According to DFT-r2SCAN, ThCo2Si2 (I4/mmm) has an energy of formation of -0.7 eV per atom.
According to the learned potential PET-OMATPES, at its own relaxed structure and not DFT's, CoWN2 (P63/mmc) has a volume in a learned potential, at its own relaxed structure of 9.79 Å³ per atom, a formation energy in a learned potential, at its own relaxed structures of -0.308 eV per atom and an energy above rivals in a learned potential, at its own relaxed structures of 5 meV per atom.
At the DFT-r2SCAN level, Sc9Ti16N30 (C2/m) shows a shear modulus of 140 GPa and a Young's modulus of 337 GPa.
At the DFT-r2SCAN level, ScMnSi (Pnma) shows a largest atomic moment of 3.36 μB, a magnetisation of 0.00 T, a size of the spin polarisation at Fermi level of 0.00 % and a lead of parallel spins over the best other order of -121.6 meV per magnetic atom.
At the r2SCAN+U level, MgBe4O5 (Cmc21) shows a volume of 7 Å³ per atom.
At the r2SCAN+rVV10 level, HgAlSiSb3 (Pm) shows a volume of 28 Å³ per atom.
At the DFT-HSE06 level, Bi2Tc2O7 (Fd-3m) shows a theoretical band gap of 2.1 eV.
At the r2SCAN+DMFT at 600 K with a fixed double counting level, RuTl3H6 (R-3m) (double counting: fixed, bands: r2scan, kelvin: 600) shows a magnetic ions' share of the states at the poorer edge of the gap by DMFT, taken as 0 if there is no gap or a wide band sets it of 0.00 %.
At the DFT-r2SCAN level, FeScGaAlN4 (Cm) shows an energy of formation of -1.1 eV per atom.
According to HSE06+D3, BaSbS2F (Pnma) has a theoretical band gap of 1.0 eV.
According to r2SCAN+rVV10, CoAgAs (P-62m) has a density of 9.11 g/cm³, an energy above competing phases of 319 meV/atom, a cohesive energy of 3.57 eV/atom and a states at Fermi level of 0.43 per eV per atom.
At the DFT-r2SCAN level, AlB2-type manganese diboride shows an energy of formation of -0.3 eV per atom. When it is measured, the formation enthalpy is -94.14 kJ/mol (298 K).
At the r2SCAN+U level, CoAl2TiO6 (R3) shows a volume of 9 Å³ per atom.
According to DFT-r2SCAN, the (331) face of MgCu2-type ScFe2 has a surface energy of 2.1 J/m².
At the r2SCAN+U level, Ba4Ni2ScRuO12 (R3m) shows an energy of formation of -2.3 eV per atom.
According to DFT-r2SCAN, the (110) face of FeCo5Ga6 (Immm) has a work function of 4.5 eV.